Compound  Symmetry  System  Method  Average outward breathing displacement of the defect's nearest neighbours [Å]  Maximum host-atom displacement Δr_max [Å]
GeSiN₂O  Pmm2  neutral oxygen monovacancy (V_O) (next to 2 Si), supercell size: 40 atoms  hybrid DFT (HSE06)  -0.244  0.271